* rhombohedral yttrium oxide fluoride, Au interstitial (Au_i), optimal growth conditions for doping, Au at 0 eV on a chemical-potential scale where the pure element is 0: r²SCAN with HSE06 band edges (remark: a lower state may be missing; the guest may have taken a host atom's site; not checked against measurements) formation energy with Fermi level at valence band top (charge -1) 10.53 eV